Simulation summary

Task: estimate the r2SCAN+U result for FeV2O6 in P-1.
Answer: largest atomic magnetic moment 3.44 Bohr magnetons, J<sub>s</sub> 0.00 T and energy of the lowest non-ferromagnetic order relative to the ferromagnetic state -4 meV per magnetic atom

Q: What does r2SCAN give for the (11-22) hexagonal titanium diboride surface?
A: The surface energy γ is 3.43 J m-2.